Simulation summary

r²SCAN predicts that monoclinic CuNi2Sb2O6(OH)4 [No. 14] has a max. AM spin splitting of 0.19 eV, a mean altermagnetic band splitting of 0.031 eV and an energy of the lowest non-altermagnetic order relative to the lowest altermagnetic order of 0.8 meV per magnetic atom.

r²SCAN+rVV10 predicts that hexagonal KTiBr3 [No. 194] has a calculated density of 3.72 g/cm³ and an atomisation energy per atom of 3.66 eV atom⁻¹.